Simulation summary

compound & system & theory & remark & result \\
\hline
unsupported 2-cation-layer (001) slab cleaved from ferroelectric o-ZrO2 (Pca21) & polar axis c, in-plane lattice relaxed, with areas as cut, bare, faces named by its polarization as cut & LDA on r²SCAN+rVV10 geometries & not checked against measurements; the film left that phase as it relaxed, and what it became depends on the search & excess energy per surface area (mean of both faces, relative to the crystal) 0.949 J/m²; energy relative to the bulk monoclinic (P21/c) phase 830.7 meV per cation; vacuum level at the polarization's positive face minus that at its negative face 0.00 eV \\
a free-standing (011) film of 8 cation layers cut from polar orthorhombic (Pca21) HfO2 & polar axis c, with 2 H2O taken up on each face per 37 Å² cell & r²SCAN+rVV10 & not checked against measurements; includes the effect of the field from its faces' net charge & excess energy per surface area (mean of both faces, relative to the crystal and free H2O at 0 K) 0.559 J/m²; energy relative to the bulk monoclinic (P21/c) phase and free H2O at 0 K 206.8 meV per cation \\
unsupported 6-cation-layer (101) slab cleaved from ferroelectric o-Hf0.5Zr0.5O2 (Pca21) & polar axis c, Hf and Zr in alternate planes, bare & HSE06 on r²SCAN+rVV10 geometries & not checked against measurements; includes the effect of the field from its faces' net charge & excess energy per surface area (mean of both faces, relative to the crystal) 1.702 J/m²; energy relative to the bulk monoclinic (P21/c) phase 718.2 meV per cation \\